First-principles data

Task: estimate the r2SCAN+rVV10 result for a surface Hf atom (bonded to 6 O, and to Cl of the adsorbate; 1.8 Å below the adsorbate-free surface's top heavy atom) beside the adsorbed product of the step O-H* + VOCl3 → O-VOCl2* + HCl on hydroxylated monoclinic HfO2 (-111) facet with 2.3 terminal OH and 2.3 μ-OH groups per nm² (at a coverage of 0.76/nm²) (remark: the product may have lower forms).
Answer: shortest bond length Hf-O 2.03 Å, longest bond length Hf-O 2.27 Å and bond length Hf-Cl (to the adsorbate) 2.67 Å